Computed values

crystal  space group  system  theory  lowest optical phonon at the zone centre (negative if imaginary) [cm⁻¹]  mean electronic relative permittivity  long-wavelength refractive index (mean over directions)
Y2InSbO7  Ama2, #40  lattice parameters set to Y2InBiO7 values  r²SCAN  76.62  4.068  2.017